Ge2Ta2VZr in I4mm
functional: PBEsol
formation energy: -0.39 eV atom⁻¹

Ga2Al3P3Sb2 in R3m
functional: SevenNet-l3i5 (machine-learned potential)
formation energy: -0.35 eV atom⁻¹

BeCd5Se2Te4 in P3m1
functional: PET-OMat-S (machine-learned potential)
C44: 14.02 GPa
Poisson's ratio (Hill): 0.332
polycrystalline longitudinal elastic wave velocity vl: 3.323 km s⁻¹
vt (polycrystal): 1.668 km s⁻¹
Debye temperature ΘD from the average sound velocity: 175.8 K

O2SrV in R-3m
functional: PBEsol
remark: not the ground state
DOS near EF (about ±0.2 eV): 0.948 states/eV per atom
Fermi-surface average of vF: 0.969 10⁵ m/s
degree of spin polarisation around EF: 82.01 %
highest spin moment of any atom: 2.049 Bohr magnetons

S5SeTaZr2 in P3m1
functional: LDA
DOS near EF (about ±0.2 eV): 0.486 states/eV per atom

AtIPb in Cm
functional: LDA
harmonic mean of the directional hole effective masses: 0.444 m0
energy relative to the composition-weighted average of PbAt2 and PbI2 in their P63mc forms: -0.014 meV/atom

CdSSe5Zn5 in Cm
functional: DSH
calculated bandgap: 2.75 eV

Ba2ZnCd3Ge4 in C222
functional: LDA
remark: doubtful: it includes the strain energy of another functional's geometry
formation energy: -0.42 eV atom⁻¹

AgAuCd2Cs2Se4 in C2/m
functional: r2SCAN+D3(BJ)-ATM
remark: doubtful: it includes the strain energy of another functional's geometry
energy relative to the composition-weighted average of CsAuCdSe2 and CsAgCdSe2 in their Cmme forms: -2.790 meV/atom

As2B3Sb in Imm2, +2.4% biaxial strain parallel to (010)
functional: PET-OMat-S (machine-learned potential)
lattice thermal conductivity (κxx + κyy + κzz)/3 at 300 K: 195.0 W m-1 K-1
average κL at 300 K (isotopically pure): 228.7 W m-1 K-1

Ni8Sn in I4/mmm, -1.5% biaxial strain parallel to (001)
functional: PBEsol
remark: without LO-TO splitting
top zone-centre optical mode: 293 cm^-1

CuO4Sr2Zn in Amm2
functional: SevenNet-0 (machine-learned potential)
highest Γ-point phonon frequency of the simulation cell: 540.9 cm^-1
energy relative to the composition-weighted average of SrZnO2 and SrCuO2 in their Cmcm forms: 16.24 meV/atom

Ru4RhAg in P-6m2
functional: LDA (VWN)
DOS near EF (about ±0.2 eV): 1.036 states/eV per atom

MgY2ScO in P4/mmm
functional: r2SCAN
formation energy: -1.32 eV atom⁻¹

CaCu2NSi2 in Fmmm
functional: HSE12
volume: 14.8 Å3/atom

HgMgSe4Zn2 in P-4m2, -1.5% biaxial strain parallel to (001)
functional: WC
volume: 24.6 Å3/atom

Ti2C in Cmcm
functional: r2SCAN
ρ_calc: 4.540 g/cm³
mean NN distance: 2.085 Å
unit cell dimension a: 3.042 Å
lattice parameter b: 11.98 Å
lattice parameter c: 4.325 Å
mean bond length between the C site and its 6 nearest neighbours: 2.119 Å

Ag2CoSn in P6_3/mmc
functional: PBEsol
remark: doubtful
highest spin moment of any atom: 0.302 Bohr magnetons

P2Te3 in C2/m
functional: rVV10
bulk modulus B0: 28 GPa

In3N2P in P31m
functional: vdW-DF3-opt1
calculated bandgap: 0.00 eV

CMgN2 in I-42d
functional: HSE06
calculated bandgap: 5.46 eV

GaInLi2Te4 in I-4
functional: LDA
harmonic mean of the directional hole effective masses: 0.345 m0

Ir3MoTi4 in P4/mmm
functional: BEEF-vdW
volume: 15.3 Å3/atom

Be4SeTe3 in Amm2, +2% biaxial strain parallel to (010)
functional: PBEsol
minimum optical phonon frequency ω_min at the Γ point (imaginary modes negative): 26.95 cm^-1